Computed values

According to rev-vdW-DF2, Cu1 Ru1 Sc1 Zr1 (P4mm) has a density of states within about 0.2 eV of the Fermi energy of 0.802 states/eV per atom.

At the LDA level, Ag1 Cs3 Te1 (P6₃/m) (-1.5% uniaxial strain along [0001], other dimensions held) (remark: doubtful) shows a density of states within about 0.2 eV of the Fermi energy of 0.351 states/eV per atom.

At the r²SCAN level, Ba1 Bi1 Ca1 Ge1 (Pmmm) (on the lattice of BaCaSnBi) shows a density of states within about 0.2 eV of the Fermi energy of 0.478 states/eV per atom and a mean Fermi velocity ⟨vF⟩ of 7.891 10⁵ m/s.

According to LDA, Ga1 Ru2 V1 (P4/mmm) has a density of states within about 0.2 eV of the Fermi energy of 0.464 states/eV per atom and a mean Fermi velocity ⟨vF⟩ of 3.583 10⁵ m/s.

At the optB88-vdW level, Cu2 Ga3 Y1 (P6/mmm) shows a density of states within about 0.2 eV of the Fermi energy of 0.282 states/eV per atom.

According to mBEEF, C1 Mo2 (P3̄m1) has a density of states within about 0.2 eV of the Fermi energy of 0.458 states/eV per atom and a mean Fermi velocity ⟨vF⟩ of 6.546 10⁵ m/s.

According to WC, Ge2 Hf1 Si2 Ti1 (C2) has a density of states within about 0.2 eV of the Fermi energy of 0.349 states/eV per atom.

At the r²SCAN level, Ag1 Ga1 Sn2 (P4/mmm) shows a density of states within about 0.2 eV of the Fermi energy of 0.361 states/eV per atom.

At the GGA-PBEsol level, PtAlSi (F-43m) (on the lattice of PtGaSi) shows a density of states within about 0.2 eV of the Fermi energy of 0.340 states/eV per atom, a mean Fermi velocity ⟨vF⟩ of 9.101 10⁵ m/s, an intraband plasma frequency ωp (isotropic average) of 7.037 eV and a ρ0λ averaged over transport directions of 9.950 10⁻¹⁶ Ω m².

According to AM05, As1 Ga5 Sb4 (R3m) has a density of states within about 0.2 eV of the Fermi energy of 0.035 states/eV per atom.

At the r2SCAN+SOC level, Al3 In1 N2 P2 (Cm) shows a density of states within about 0.2 eV of the Fermi energy of 0.028 states/eV per atom.

At the SOGGA11 level, As2 S1 Sc3 (Immm) shows a density of states within about 0.2 eV of the Fermi energy of 0.308 states/eV per atom.